DFT-LDA run on tetragonal SnSiS4 in P-4m2, #115 finished: stiffness matrix element C13 = 17.80 GPa, stiffness matrix element C33 = 34.54 GPa, stiffness matrix element C44 = 14.05 GPa, Poisson's ratio from the Hill-averaged bulk and shear moduli = 0.282
DFT (PBEsol) run on orthorhombic GaAlPSb in Pmm2, #25, -1% equibiaxial strain in (010) (remark: without LO-TO splitting) finished: maximum zone-center phonon frequency (no LO-TO splitting) = 400 cm^-1